{"formula": "hydroxylated β-Ga2O3(010) surface with 5.8 terminal and 5.8 bridging OH groups per nm²", "case": "surface Ga atom (bonded to 5 O; 1.9 Å below the surface's top heavy atom; one of 4 alike)", "xc": "r2SCAN+rVV10", "shortest bond length Ga-O [Å]": 1.86, "longest bond length Ga-O [Å]": 2.06}
{"formula": "4H-SiC", "sg": "P6_3mc, hexagonal", "case": "magnesium substitutional on carbon (Mg_C), 4H polytype, quasi-cubic (k) C site, charge +4, Mg relaxed off the site, like an interstitial beside a vacancy", "xc": "HSE06 hybrid DFT", "remark": "from a small supercell, whose images affect the defect strongly; rough, as an atom is too loosely held to be harmonic", "stretching force constant between Mg and C (the nearest C among the neighbors of Mg and of its starting site) [eV/Å²]": 5.2, "stretching force constant between Mg and Si (the nearest Si among the neighbors of Mg and of its starting site) [eV/Å²]": 9.9, "stretching force constant between Mg and Si (the 2nd to 3rd nearest Si among the neighbors of Mg and of its starting site) [eV/Å²]": 7.5, "stretching force constant between Mg and Si (the 4th nearest Si among the neighbors of Mg and of its starting site) [eV/Å²]": 1.8}
{"formula": "α-cristobalite SiO2(101) with 4.9 single silanols per nm²", "case": "reaction O-Zr(NMe2)3* + H2O + H2O → O-Zr(NMe2)2(OH)* + HNMe2 + H2O (co-reactant's ligand exchange; following O-H* + Zr(NMe2)4 → O-Zr(NMe2)3* + HNMe2; the grafted Zr is bonded to one O and one OH of the surface), 1.63 nm² cell", "xc": "transition-state theory on rev-vdW-DF2//r2SCAN+rVV10", "remark": "r2SCAN+rVV10 missed its lab check on barriers; a barrierless path may exist; the products lie above the transition state", "log10 of the rate constant of crossing the barrier in s⁻¹ (from the adsorbed state, 100 °C)": 11.4, "log10 of the rate constant of crossing the barrier in s⁻¹ (from the adsorbed state, 200 °C)": 11.6, "log10 of the rate constant of crossing the barrier in s⁻¹ (from the adsorbed state, 300 °C)": 11.7, "log10 of the rate constant of crossing the barrier in s⁻¹ (from the adsorbed state, 400 °C)": 11.8}
{"formula": "Zr-doped rocksalt Al0.75Sc0.25N with Zr on 18.8% of cation sites and charge-compensating cation vacancies on 6.25%", "case": "stress-free, one quasi-random Al24Sc12Zr9N48 cell", "xc": "r2SCAN+rVV10", "effective coordination number of Sc": 5.7, "mean bond length of Sc [Å]": 2.186, "effective coordination number of Al": 5.6, "mean bond length of Al [Å]": 2.069, "effective coordination number of Zr": 5.7, "mean bond length of Zr [Å]": 2.175}